Calculated properties

Calculations on a (101) slab of LaCo2As2 in No. 139 (7.5 Å thick) with DFT-PBEsol yield a theoretical band-gap energy of 0.00 eV.
Calculations on Pd_Si in magnesium metasilicate ilmenite (substitution level 1/14) with DFT-HSE06 yield a theoretical widest DOS gap near the Fermi level EF of 4.665 eV and a theoretical gap between the highest occupied and lowest unoccupied levels of 4.665 eV. In experiments on undoped MgSiO3 (enstatite, Pbca), the band gap is 8.8 eV (300 K, normal-incidence specular reflectance).
With MS2, we obtain for Ba2NbSnO6 in No. 225 (remark: doubtful: it includes the strain energy of another functional's geometry) a formation energy per atom of -2.55 eV per atom.
Calculations on a (010) slab of YNbIr2Sb2 in No. 31 (9.0 Å thick) with DFT-r2SCAN yield an EA of 3.34 eV.